Ta8Ni3C (P422); r²SCAN+rVV10; atomic volume 14.7 Å3/atom
K2YBiS4 (P2/m); DFT-PBEsol (remark: without LO-TO splitting); maximum zone-center phonon frequency (no LO-TO splitting) 262 1/cm